Calculated properties

Crystal & Symmetry & Method & Remark & Highest zone-center phonon [cm⁻¹] \\
\hline
Au4V2O7 & P-3m1 & GGA-PBE & without LO-TO splitting & 881 \\